Crystal & Case & Functional & Remark & log10 of an upper bound on the high-pressure rate constant in s⁻¹ at 200 °C & log10 of an upper bound on the high-pressure rate constant in s⁻¹ at 300 °C & log10 of an upper bound on the high-pressure rate constant in s⁻¹ at 400 °C \\
\hline
gas-phase reaction Co(acnac)2 → Co(acnac) + acnac & acnac: 4-methylamino-3-penten-2-onato & a collision-limit estimate on ωB97M-V//PBE0-D3(BJ) & not checked against measurements; a ground state's spin is unsure & -26.4 & -18.2 & -12.4 \\
gas-phase reaction [BH2Me]2 → 2 BH2Me & - & a collision-limit estimate on r²SCAN-D4//PBE0-D3(BJ) & not checked against measurements & 3.2 & 6.0 & 8.0 \\